Computed values

r2SCAN+rVV10 gives a free-standing (01-11) film of 6 cation layers cut from hexagonal (P-3m1) La$_2$O$_3$ (orientation referred to a 3.9 Å × 3.9 Å × 6.1 Å cell, 2×1 periodic cell, after adsorption of 8 H$_2$O per 55 Å² on each face) (remark: not checked against measurements) a surface stress f$_{xx}$ (x along the 7.86 Å cell edge, tensile > 0) of -1.14 N/m, a surface stress perpendicular to the 7.86 Å cell edge (tensile positive) of -1.26 N/m and a surface shear stress magnitude along the 7.86 Å cell vector of 0.02 N/m.